When neutral Cu at an interstitial site (Cu(i)) in SnOS (space group #198) (24-atom supercell, elemental reference states) is calculated with vdW-DF2 (remark: doubtful: it includes the strain energy of another functional's geometry), the ΔEf is 3.0 eV.
When a neutral W interstitial in 2H-WSSe (space group P63mc) (24-atom cell, from the pure elements) is calculated with r2SCAN+rVV10 (remark: doubtful: the cells may differ in a second way, such as a distortion that only some of them made, so their differences needn't come from the stated change), the ΔEf is 4.4 eV.
When a neutral Mg vacancy in rock-salt MgSe (space group Fm-3m) (54-atom cell, Se-rich) is calculated with PBE, the ΔEf is 1.6 eV.
We ran rSCAN on a neutral Nb monovacancy (V(Nb)) in NbMoGe4 (space group #26) (24-atom supercell, elemental reference states) (remark: doubtful: it includes the strain energy of another functional's geometry) and found that its ΔEf is 3.3 eV.